Computed values

The point defect Ga_Ti (site 2 of 2) in La4Ti3O12 (R-3) (on 1 of 6 sublattice sites) was studied in r²SCAN, where its net spin moment of the cell equals 1 μB and its largest spin moment on one atom equals 0.188 μB.

Within LDA, Ca3Mg2Al7(100) (C2/m) (4.6-Å-thick slab) is found to have a theoretical band gap of 0.0 eV.

The neutral point defect B_i in Hf2WIrO8 (Cmmm) (supercell of 24 atoms) was studied in optB86b-vdW (remark: doubtful), where its net spin moment of the cell equals 0.089 μB and its largest spin moment on one atom equals 0.032 μB.

Within PBEsol, Sr3PdCu(010) (P2_1/m) (8.3-Å-thick slab) is found to have a work function of 2.7 eV.